| crystal | space group | system | theory | remark | result |
|---|---|---|---|---|---|
| Zn6AuPt2 | C2/m, no. 12 | - | DFT-PBEsol | - | density of electronic states g(E) within roughly 0.2 eV on either side of the Fermi level 0.252 states/eV per atom; polycrystalline shear modulus in the Voigt-Reuss-Hill approximation 47.34 GPa; VRH-averaged elastic modulus E 128.4 GPa; Hill-averaged Poisson ratio 0.356; polycrystalline P-wave velocity 4.083 km/s; vt (polycrystal) 1.929 km/s |
| In4CuPd5 (110) surface | P4/mmm, no. 123 | film thickness 9.1 Å | DFT-PBEsol | doubtful | density of electronic states g(E) within roughly 0.2 eV on either side of the Fermi level 0.468 states/eV per atom |
| AgPdF4 (001) surface | P21/c, no. 14 | film thickness 5.6 Å | DFT-r2SCAN | doubtful: a missing or small moment may come from starting with too little spin, or none | density of electronic states g(E) within roughly 0.2 eV on either side of the Fermi level 0.922 states/eV per atom |
| SnCu2Au2 (100) surface | P4/mbm, no. 127 | film thickness 3.5 Å | DFT-PBEsol | doubtful | density of electronic states g(E) within roughly 0.2 eV on either side of the Fermi level 0.371 states/eV per atom |
| IrRuLaP2 (100) surface | P4/nmm, no. 129 | film thickness 6.3 Å | DFT-HSE06 | - | density of electronic states g(E) within roughly 0.2 eV on either side of the Fermi level 0.522 states/eV per atom |
| PtRhMnMg (110) surface | F-43m, no. 216 | film thickness 4.3 Å | DFT-PBEsol | - | density of electronic states g(E) within roughly 0.2 eV on either side of the Fermi level 0.779 states/eV per atom; spin polarization near the Fermi level 44.67 %; largest on-site spin moment 3.616 Bohr magnetons |
| AlCo2Ge2 (0001) surface | P-3m1, no. 164 | film thickness 14.1 Å | v2-sregTM | - | density of electronic states g(E) within roughly 0.2 eV on either side of the Fermi level 0.381 states/eV per atom |
| AlTiZrSc (100) surface | P4/nmm, no. 129 | film thickness 10.4 Å | DFT-PBEsol | - | density of electronic states g(E) within roughly 0.2 eV on either side of the Fermi level 1.266 states/eV per atom |
| Zn4Sc3Si2 (10-10) surface | P-62m, no. 189 | film thickness 22.2 Å | r²SCAN+D3(BJ)-ATM | - | density of electronic states g(E) within roughly 0.2 eV on either side of the Fermi level 0.338 states/eV per atom |
| Al2CuAg2 | Imm2, no. 44 | - | DFT-HSE06 | - | density of electronic states g(E) within roughly 0.2 eV on either side of the Fermi level 0.264 states/eV per atom |
| BiRhSr (010) surface | P21/m, no. 11 | film thickness 6.8 Å | DFT-r2SCAN | - | density of electronic states g(E) within roughly 0.2 eV on either side of the Fermi level 0.859 states/eV per atom |
| Ga5Sr (11-20) surface | P6/mmm, no. 191 | film thickness 11.4 Å | DFT-HSE06 | doubtful | density of electronic states g(E) within roughly 0.2 eV on either side of the Fermi level 0.385 states/eV per atom |
| FeMnCaSi2 | I-4m2, no. 119 | - | DFT-HSE06 | - | density of electronic states g(E) within roughly 0.2 eV on either side of the Fermi level 0.478 states/eV per atom; spin polarization near the Fermi level -17.45 %; largest on-site spin moment 3.516 Bohr magnetons |
| SnNi2Y2 | - | (010)-cut slab, ~11 Å thick, outermost Ni replaced by Pt | DFT-HSE06 | - | density of electronic states g(E) within roughly 0.2 eV on either side of the Fermi level 0.447 states/eV per atom |
| Zn5Pd4Hf (110) surface | P4/mmm, no. 123 | film thickness 8.7 Å | DFT-HSE06 | - | density of electronic states g(E) within roughly 0.2 eV on either side of the Fermi level 0.411 states/eV per atom |
| Z phase (CrTaN) | - | (100)-oriented surface, film thickness 7.5 Å | DFT-r2SCAN | - | density of electronic states g(E) within roughly 0.2 eV on either side of the Fermi level 0.675 states/eV per atom |
| CoPt2Ni4 | R3m | - | BEEF-vdW | - | density of electronic states g(E) within roughly 0.2 eV on either side of the Fermi level 1.408 states/eV per atom; spin polarization near the Fermi level -74.15 %; largest on-site spin moment 1.834 Bohr magnetons |
| Ta8Nb | I4/mmm | - | DFT-PBEsol | - | density of electronic states g(E) within roughly 0.2 eV on either side of the Fermi level 1.364 states/eV per atom; polycrystalline shear modulus in the Voigt-Reuss-Hill approximation 65.19 GPa; VRH-averaged elastic modulus E 176.8 GPa; stiffness matrix element C11 284.1 GPa; stiffness matrix element C12 162.7 GPa; stiffness matrix element C13 164.8 GPa |
| CePtSi | I41md | (100) surface, 6.1 Å film | DFT-r2SCAN | - | density of electronic states g(E) within roughly 0.2 eV on either side of the Fermi level 2.377 states/eV per atom |
| GeTiTe3 | R-3, no. 148 | free-standing 2D crystal, 1-layer | rVV10+SOC | - | density of electronic states g(E) within roughly 0.2 eV on either side of the Fermi level 0.641 states/eV per atom; largest on-site spin moment 0.310 Bohr magnetons; largest single-atom μ_orb (magnitude) 0.016 Bohr magnetons |
| AlB2-type zirconium diboride (10-11) surface | - | film thickness 12.9 Å | WC | - | density of electronic states g(E) within roughly 0.2 eV on either side of the Fermi level 0.224 states/eV per atom |
| WIr8 | I4/mmm | (001) surface, 3.8 Å film | DFT-PBEsol | doubtful | density of electronic states g(E) within roughly 0.2 eV on either side of the Fermi level 1.646 states/eV per atom |
| NiPd3Co2 (11-20) surface | P3m1, no. 156 | film thickness 5.3 Å | DFT-HSE06 | - | density of electronic states g(E) within roughly 0.2 eV on either side of the Fermi level 0.247 states/eV per atom; spin polarization near the Fermi level 7.12 %; largest on-site spin moment 2.259 Bohr magnetons |
| BiZnCu | Cmcm, no. 63 | free-standing 2D crystal, N = 2 layers | r²SCAN+D3(BJ) | - | density of electronic states g(E) within roughly 0.2 eV on either side of the Fermi level 0.243 states/eV per atom |
| delta-Al3Pd2 (10-10) surface | - | film thickness 14.6 Å | DFT-r2SCAN | - | density of electronic states g(E) within roughly 0.2 eV on either side of the Fermi level 0.275 states/eV per atom |
| ordered InP0.5As0.5 (110) surface | P4/mmm, no. 123 | film thickness 8.3 Å | DFT-HSE06 | - | density of electronic states g(E) within roughly 0.2 eV on either side of the Fermi level 0.474 states/eV per atom |
| Sn2NiBa | R-3m, no. 166 | - | DFT-PBEsol | - | density of electronic states g(E) within roughly 0.2 eV on either side of the Fermi level 0.444 states/eV per atom; ⟨vF⟩ 5.773 10⁵ m/s; polycrystalline shear modulus in the Voigt-Reuss-Hill approximation 31.16 GPa; VRH-averaged elastic modulus E 79.15 GPa; stiffness matrix element C11 112.2 GPa; stiffness matrix element C12 36.15 GPa |
| tungsten diphosphide | C2/m, no. 12 | - | SCAN+rVV10 | - | density of electronic states g(E) within roughly 0.2 eV on either side of the Fermi level 0.258 states/eV per atom |
| In7Ir2Ca (100) surface | I4/mmm, no. 139 | film thickness 4.6 Å | DFT-HSE06 | - | density of electronic states g(E) within roughly 0.2 eV on either side of the Fermi level 0.586 states/eV per atom |
| AlZnAu2La | - | (100)-cut slab, ~8 Å thick, outermost Al replaced by Si | DFT-HSE06 | - | density of electronic states g(E) within roughly 0.2 eV on either side of the Fermi level 0.420 states/eV per atom |
| GaNiYb (001) surface | Pnma, no. 62 | film thickness 3.7 Å | HSEsol | - | density of electronic states g(E) within roughly 0.2 eV on either side of the Fermi level 0.554 states/eV per atom |
| PtMo4Ta5 (101) surface | P4/mmm, no. 123 | film thickness 6.3 Å | optB88-vdW | doubtful | density of electronic states g(E) within roughly 0.2 eV on either side of the Fermi level 0.880 states/eV per atom |